Calculated properties

isolated slab with 8 metal-atom layers built from bulk P21/c HfO2 in the (011) orientation, 1 NH3 adsorbed on each surface per 37 Å² cell; r²SCAN+rVV10 (remark: not checked against measurements); average net cation charge from Bader analysis in cation layer 1 from the surface, mean of both surfaces: 2.62 e; average net cation charge from Bader analysis in cation layer 2 from the surface, mean of both surfaces: 2.64 e; average net cation charge from Bader analysis in cation layer 3 from the surface, mean of both surfaces: 2.65 e; average net cation charge from Bader analysis in cation layer 4 from the surface, mean of both surfaces: 2.65 e
a free-standing (-111) film of 5 cation layers cut from monoclinic (P21/c) ZrO2, at +1.5% biaxial strain, bare; r²SCAN+rVV10 (remark: not checked against measurements); average net cation charge from Bader analysis in cation layer 1 from the surface, mean of both surfaces: 2.64 e; average net cation charge from Bader analysis in cation layer 2 from the surface, mean of both surfaces: 2.68 e; average net cation charge from Bader analysis in cation layer 3 from the surface, mean of both surfaces: 2.68 e
Pca2_1 Hf0.5Zr0.5O2 (010) slab in vacuum (6 cation layers), polar axis c, Hf and Zr in alternate planes, with 1 × (3 O replaced by 2 N) on each face per 27 Å² cell; r²SCAN+rVV10 (remark: not checked against measurements); average cation Bader charge in cation layer 1 (counted from the surface with the higher vacuum level): 2.45 e; average cation Bader charge in cation layer 2 (counted from the surface with the higher vacuum level): 2.57 e; average cation Bader charge in cation layer 3 (counted from the surface with the higher vacuum level): 2.67 e; average cation Bader charge in cation layer 4 (counted from the surface with the higher vacuum level): 2.67 e; average cation Bader charge in cation layer 5 (counted from the surface with the higher vacuum level): 2.58 e; average cation Bader charge in cation layer 6 (counted from the surface with the higher vacuum level): 2.38 e